DFT results

r²SCAN gives a defect pair of a substitutional N impurity at the O site and Cu at an interstitial site in alpha-quartz SiO₂ (ground-state configuration in each charge state) (remark: the supercell may bias an open shell's anisotropy; not checked against measurements) a dE_f/dε_∥ ((001) biaxial strain, tension positive, charge state +1, EF = E_VBM) of -64 meV/%, a strain sensitivity of the defect formation energy under [100] uniaxial tensile stress, signed minimum over orientations (q = +1, Fermi level at VBM) of -37 meV/% and a maximum strain derivative of the defect formation energy over orientations, uniaxial tension along [100], charge state +1, Fermi level at the VBM of -20 meV/%.
r²SCAN predicts that a substitutional Mn impurity at the Ga site in monoclinic Ga₂O₃ (ground-state configuration in each charge state) (remark: the supercell may bias an open shell's anisotropy; not checked against measurements) has a dE_f/dε_∥ ((001) biaxial strain, tension positive, charge state +1, EF = E_VBM) of 57 meV/% and a strain derivative of the defect formation energy under uniaxial tension along [100], charge state +1, Fermi level at the VBM of 21 meV/%.
DD-r2SCAN predicts that a defect pair of a vacancy on the Ga sublattice and a vacancy on the O sublattice in Ga1 In1 O4 Zn1 [P2/m] (ordered cation arrangement, most stable geometry at each charge q) (remark: the supercell may bias an open shell's anisotropy; not checked against measurements) has a biaxial strain coefficient of the formation energy, (001) plane, tensile strain positive, charge state q = 0 of -98 meV/% and a dE_f/dε (uniaxial stress ∥ [100], tensile ε > 0, q = 0) of -19 meV/%.
DD-r2SCAN predicts that a defect pair of a vacancy on the O sublattice and H at an interstitial site in m-ZrO₂ (ground-state configuration in each charge state) (remark: the supercell may bias an open shell's anisotropy; not checked against measurements) has a dE_f/dε_∥ ((001) biaxial strain, tension positive, charge state -2, EF = E_VBM) of -162 meV/% and a strain derivative of the defect formation energy under uniaxial tension along [100], charge state -2, Fermi level at the VBM of -116 meV/%.
r²SCAN gives a substitutional Si impurity at the Hf site in monoclinic HfO₂ [P2₁/c] (ground-state configuration in each charge state) (remark: the supercell may bias an open shell's anisotropy; not checked against measurements) a dE_f/dε_∥ ((001) biaxial strain, tension positive, charge state -1, EF = E_VBM) of -26 meV/% and a strain derivative of the defect formation energy under uniaxial tension along [100], charge state -1, Fermi level at the VBM of -81 meV/%.
r²SCAN gives a substitutional Tc impurity at the Si site in β-Si₃N₄ (ground-state configuration in each charge state) (remark: the supercell may bias an open shell's anisotropy; not checked against measurements) a biaxial strain coefficient of the formation energy, (001) plane, tensile strain positive, charge state q = 0 of -134 meV/%, a strain derivative of the defect formation energy for uniaxial stress along [100] (tensile strain positive), charge state 0, minimum over defect orientations of -91 meV/% and a strain derivative of the defect formation energy for uniaxial stress along [100] (tensile strain positive), charge state 0, maximum over defect orientations of 7 meV/%.
HSEsol predicts that a defect pair of a substitutional C impurity at the Al site and a substitutional C impurity at the Al site in alpha-Al₂O₃ [R3̄c] (ground-state configuration in each charge state) (remark: the supercell may bias an open shell's anisotropy; not checked against measurements) has a dE_f/dε_∥ ((001) biaxial strain, tension positive, charge state +3, EF = E_VBM) of 346 meV/%, a strain sensitivity of the defect formation energy under [100] uniaxial tensile stress, signed minimum over orientations (q = +3, Fermi level at VBM) of 88 meV/% and a maximum strain derivative of the defect formation energy over orientations, uniaxial tension along [100], charge state +3, Fermi level at the VBM of 148 meV/%.
HSE predicts that a defect pair of a substitutional W impurity at the Hf site and a native O interstitial in ordered Hf₀.₅Zr₀.₅O₂ [Pc] (ordered phase of the alloy, minimum-energy defect configuration at each q) (remark: the supercell may bias an open shell's anisotropy; not checked against measurements) has a dE_f/dε_∥ ((001) biaxial strain, tension positive, charge state -1, EF = E_VBM) of -42 meV/% and a strain derivative of the defect formation energy under uniaxial tension along [100], charge state -1, Fermi level at the VBM of -25 meV/%.
HSE predicts that a substitutional Pd impurity at the Mg site in rock-salt MgO (ground-state configuration in each charge state) (remark: the supercell may bias an open shell's anisotropy; not checked against measurements) has a minimum dE_f/dε over defect orientations for biaxial tensile strain in the (001) plane, q = -1, EF at the VBM of -192 meV/%, a (dE_f/dε_∥)_max over orientations, (001) biaxial strain, tension positive, q = -1, EF = E_VBM of -62 meV/%, a strain sensitivity of the defect formation energy under [110] uniaxial tensile stress, signed minimum over orientations (q = -1, Fermi level at VBM) of -91 meV/% and a maximum strain derivative of the defect formation energy over orientations, uniaxial tension along [110], charge state -1, Fermi level at the VBM of -29 meV/%.